{"compound": "Sr3Cd2O5", "space_group": "Immm, No. 71", "method": "MACE-MPA-0 (machine-learned potential)", "lowest optical phonon at the zone centre (negative if imaginary) [cm⁻¹]": -110.9}
{"compound": "Ge2S3Se", "system": "sheet", "method": "hybrid DFT (HSE06)", "electron affinity [eV]": 5.51}
{"compound": "Ru2CuAl6", "space_group": "C2/m, No. 12", "method": "DFT (r2SCAN)", "volume [Å³ per atom]": 13.8}
{"compound": "ordered K0.5Rb0.5CdRuCl6", "space_group": "C2, No. 5", "method": "hybrid DFT (HSE06)", "net moment [μB per atom]": 0.11}
{"compound": "NbRuFeIn", "space_group": "F-43m, No. 216", "system": "(001) biaxial strain, ε = -1.5%", "method": "LAK", "volume [Å³ per atom]": 15.6}
{"compound": "Fr3HF2", "space_group": "P-3m1, No. 164", "method": "DFT (PBEsol)", "bulk modulus [GPa]": 18}
{"compound": "HgZn5S5Se", "space_group": "P3m1, No. 156", "system": "under uniaxial strain of -2.4% in the [0001] direction, other dimensions fixed", "method": "AM05", "onset of strong absorption (10 per μm) [eV]": 3.066, "reflectance at 589 nm [%]": 22.83, "refractive index at 589 nm": 2.814, "extinction coefficient at 589 nm": 0.194, "refractive index at 193 nm": 2.460, "extinction coefficient at 193 nm": 1.857}
{"compound": "Nb2Fe3Al", "space_group": "P4/mmm", "method": "WC", "density of states within about 0.2 eV of the Fermi level [states/eV per atom]": 0.705, "spin polarisation near the Fermi level [%]": 61.66, "largest spin moment on one atom [μB]": 1.107, "magnetocrystalline anisotropy (positive for an easy axis) [meV/atom]": 0.004, "magnetocrystalline anisotropy per volume (positive for an easy axis) [MJ/m³]": 0.047, "orbital moment of the most magnetic element [μB]": 0.010}
{"compound": "Pt2Pd5", "space_group": "C2/m, No. 12", "system": "(001) biaxial strain, ε = -2%", "method": "DFT (PBEsol)", "density of states within about 0.2 eV of the Fermi level [states/eV per atom]": 1.832, "energy relative to the unstrained cell [meV/atom]": 8.751, "mean in-plane stress, positive in tension [GPa]": -4.839}
{"compound": "SiZr3O8", "space_group": "P-4m2", "method": "DFT (PBEsol)", "density [g/cm³]": 5.609, "mean distance to the nearest neighbour [Å]": 1.988, "lattice constant a [Å]": 3.476, "lattice constant c [Å]": 10.53, "mean distance from the Si site to its 4 nearest neighbours [Å]": 1.912}
{"compound": "Ba2PbS3", "space_group": "P-3m1, No. 164", "method": "SevenNet-0 (machine-learned potential)", "volume [Å³ per atom]": 31.3}
{"compound": "Co12Cu3Pd", "space_group": "P-6m2, No. 187", "method": "DFT (r2SCAN)", "net moment [μB per atom]": 1.36}